We ran r2SCAN-D4//ωB97X-D3(BJ) on the gas-phase dissociative electron attachment e⁻ + SbMe2(NHMe) → SbMe2 + NHMe⁻ (remark: not checked against measurements) and found that its thermochemical threshold energy at 0 K is 2.01 eV. We ran B3LYP-D4/C-PCM on the fourth transition state in the aqueous cleavage of the Si-O bond of Si(NHSiH3)(OSiH3)(OH)-OSiH3 (a cluster model of silicon oxynitride) by water (3 further explicit waters, in pure water, associative path; at this point: Si-O breaks) and found that its Si-O distance (bond to the leaving group) is 2.264 Å and its magnitude of the imaginary frequency is 97 cm-1. We ran DFT (r2SCAN) on the B<sub>i</sub> defect in elemental silicon-I (charge -1, C1 but nearly Cs symmetry, local vibrational mode: the 3rd highest of 3) (remark: less sure, as it changed much in a smaller cell) and found that its harmonic wavenumber is 529 cm-1, its harmonic wavenumber (¹⁰B in place of ¹¹B at the defect's B) is 535 cm-1 and its harmonic wavenumber (³⁰Si in place of ²⁸Si at a nearby Si) is 525 cm-1. When HCHO adsorbed on the (10-12) facet of NbSi<sub>2</sub> with Si as the terminating layer is calculated with optB88-vdW//rev-vdW-DF2 (remark: the same calculation in rev-vdW-DF2 missed its lab check; the surface itself rearranges), the adsorption energy (negative if bound) is -1.98 eV and the formation energy (against CH4(g), H2O(g) and H2(g)) is 0.28 eV. When Cr-doped monoclinic HfO<sub>2</sub> (P21/c) with Cr on 18.8% of cation sites and charge-compensating vacancies on 4.69% of O sites (fully relaxed, single Hf<sub>26</sub>Cr<sub>6</sub>O<sub>61</sub> SQS) is calculated with DFT (r2SCAN) (remark: not checked against measurements), the shortest edge of the pseudocubic cell is 5.092 Å, the middle edge of the pseudocubic cell is 5.123 Å and the longest edge of the pseudocubic cell is 5.266 Å. We ran r2SCAN+rVV10 on the reaction O-InMe(dmp)* + H2O → O-In(OH)(dmp)* + CH4 (co-reactant's ligand exchange; following O-H* + InMe2(dmp) → O-InMe(dmp)* + CH4; the grafted In is bonded to two O of the surface; dmp = 3-dimethylaminopropyl) on amorphous InGaZnO<sub>4</sub> with 6.9 × 10¹⁴ OH groups/cm² (cell area 1.16 nm²) (remark: one patch of a glass that a learned potential made) and found that its H-C distance at the transition state (a bond that the reaction forms) is 1.49 Å, its In-O distance at the transition state (a bond that the reaction forms) is 2.23 Å, its O-H distance at the transition state (a bond that the reaction breaks) is 1.18 Å, its In-C distance at the transition state (a bond that the reaction breaks) is 2.52 Å and its lower bound on the transition state's imaginary frequency is 1111 cm-1. We ran ωB97X-D3(BJ) on gaseous GaH3(py)⁺ (doublet, cation of: trihydrido(pyridine)gallium) and found that its largest H-Ga-N angle is 113 degrees. When wurtzite AlN with Lu on 33.3% of the cation sites ((0001) film at 0% biaxial strain, one quasi-random Al32Lu16N48 cell, single domain) is calculated with DFT (r2SCAN) (remark: the same calculation in r2SCAN+rVV10 missed its lab check), the piezoelectric constant d33,f of a clamped film (along its normal) is 9.12 pm/V. We ran B2GP-PLYP-D3(BJ)//ωB97X-D3(BJ) on the gas-phase dissociation WSF → WS + F (remark: not checked against measurements; a ground state's spin is unsure; spin-contaminated) and found that its bond dissociation energy at 0 K is 5.95 eV. We ran DFT-LDA on defective WZ Zn<sub>0.67</sub>Mg<sub>0.33</sub>O with an uncompensated vacancy fraction of 2.08% on the O sublattice (fully relaxed, single Zn<sub>32</sub>Mg<sub>16</sub>O<sub>47</sub> SQS) (remark: not checked against measurements) and found that its electromechanical coupling kt² is 11.4 %. We ran harmonic transition-state theory on optB88-vdW//rev-vdW-DF2 on the reaction CCHCHCHC(C)CC* → CCHCHCHCC* + C2* on Mo(321) (remark: the same calculation in rev-vdW-DF2 missed its lab check on barriers) and found that its log10 of the forward rate constant in s⁻¹ (200 °C) is 9.8, its log10 of the forward rate constant in s⁻¹ (300 °C) is 10.4, its log10 of the forward rate constant in s⁻¹ (400 °C) is 10.8 and its log10 of the backward rate constant in s⁻¹ (300 °C, per site at unit coverages) is 2.9. We ran DFT (r2SCAN) on the B<sub>Si</sub>–V<sub>Si</sub> complex in 4H-carborundum (both defect sites at hexagonal (h) Si positions, net magnetization 3 μB in charge state -2 and 2 μB in charge state -3, with charge state -3 in a metastable structure) (remark: the spin is unsure; the pair isn't bound at some charges; such energies were too low in their lab check) and found that its vertical photoionization energy (electron release from charge -3) is 0.57 eV and its vertical emission energy if radiative (hole capture at charge -3) is 2.04 eV.